Crystal & Space group & System & Theory & Remark & Result \\
\hline
Mo$_5$Ir$_4$Rh & P4/mmm, tetragonal & (110) surface plane, 3.9 Å thick & HSE06 & - & workfunction 4.5 eV \\
α-Pt$_2$Si & - & point defect Sb$_{\mathrm{Pt}}$, doped with 6.25% antimony & r2SCAN & - & unit-cell edge length a 3.969 Å; c lattice constant 6.054 Å; doped-site bond distance d$_{avg}$, averaged over the 10 nearest neighbours 2.783 Å; change in cell volume per atom 2.927 % \\
ScInZnSe$_3$ & P2$_1$/m, monoclinic & (100) surface plane, 14.6 Å thick & WC & - & ionization potential 5.0 eV \\
Cd3Hg2SeTe4 & Imm2 & - & PBEsol & - & E$_{form}$ -0.3 eV per atom \\
Mo$_3$Ru$_2$Ni & P$\bar{6}$m2, hexagonal & (11$\bar{2}$0) surface plane, 4.1 Å thick & HISS & - & computed E$_g$ 0.0 eV \\
Na$_4$HF$_3$ & Pm$\bar{3}$m, cubic & point defect Ca$_{\mathrm{Na}}$ (next to 4 F and 2 H), sublattice concentration 1/16 & r2SCAN & doubtful & doped-site bond distance d$_{avg}$, averaged over the 6 nearest neighbours 2.273 Å \\
SrTiNiAs2 & I-4m2 & - & r2SCAN & - & mass per unit volume 5.625 g/cm^3; mean distance to the closest neighbouring atom 2.632 Å; average distance between Ti and its 8 nearest neighbours 2.633 Å \\
CuBiHfS$_4$ & Imma, orthorhombic & - & HSE06 & - & computed widest band gap in the vicinity of the Fermi level 1.180 eV; computed energy gap between occupied and unoccupied states 1.180 eV \\
La6SnO12 & R-3 & neutral La vacancy, 38-atom cell, from the pure elements & PBEsol & - & E$_f$ 13.8 eV \\
Cu2SiS2Se & Imm2 & (010) surface, 16.5 Å film & HSE06 & - & mean distance to the closest neighbouring atom 2.194 Å; film thickness (nucleus to nucleus) 14.85 Å; shortest interatomic distance 2.073 Å \\
MgTaRuIr & F$\bar{4}$3m, cubic & point defect Al$_{\mathrm{Mg}}$, sublattice concentration 1/8 & r2SCAN & - & computed energy gap between occupied and unoccupied states 0.000 eV \\
Ca$_4$ZnAl & P4/mmm, tetragonal & (110) surface plane, 10.4 Å thick & HSE06 & - & computed E$_g$ 0.0 eV \\
PdTe$_5$ & P2/m, monoclinic & - & PET-OMat-S (machine-learned potential) & - & E$_{form}$ -0.2 eV per atom \\
ScNi8P2 & C2/m & (001) surface, 20.2 Å film & vdW-DF3-opt1 & doubtful: it includes the strain energy of another functional's geometry & γ$_{surf}$ 2.2 J/m2 \\
SrCaSi$_4$ & P$\bar{3}$m1, trigonal & (11$\bar{2}$0) surface plane, 3.9 Å thick & HSEsol & - & computed smallest direct gap 0.526 eV \\
SrAgAl$_2$Si & Imm2, orthorhombic & - & r2SCAN & - & E$_{form}$ -0.3 eV per atom \\
KLiO & Cmce, orthorhombic & (001) surface plane, 12.8 Å thick & HISS & - & computed smallest direct gap 3.871 eV \\
Ti$_4$N$_3$ & I4/mmm, tetragonal & (100) surface plane, 6.3 Å thick & PBEsol & - & DOS within ~0.2 eV of E$_F$ 0.604 states/eV per atom \\
Nb4Pt & Fmmm & (100) surface, 6.9 Å film & PBEsol & - & workfunction 3.9 eV \\
TaNb6 & I4/mmm & - & r2SCAN & - & DOS within ~0.2 eV of E$_F$ 1.430 states/eV per atom \\
Sr2TiTaO6 & Fm-3m & - & LDA & - & DOS within ~0.4 eV of E$_F$ 0.211 states/eV per atom \\
CdZnTe2 & P3m1 & V substituting for Zn, 1 in 9 & r2SCAN+rVV10 & - & net spin magnetic moment per cell 3 μB; maximum local spin moment 2.685 μB \\
Pd$_2$SbTe$_3$ & P$\bar{3}$, trigonal & - & HSE06 & - & DOS within ~0.4 eV of E$_F$ 0.372 states/eV per atom \\
Mg$_4$Rh$_2$AuCu & R$\bar{3}$m, rhombohedral & neutral point defect Rh$_{\mathrm{Cu}}$, 32-atom host supercell, chemical potentials taken from the elemental phases & r2SCAN+SOC & doubtful: it includes the strain energy of another functional's geometry & E$_f$ -1.2 eV \\